Calculated properties

Calculations on Ir$_{2}$AuBe$_{3}$ (P4/mmm, No. 123) with r2SCAN yield a width of hyperbolic range of 0.00 eV and a mean interband ε2 from 800 to 2500 nm of 24.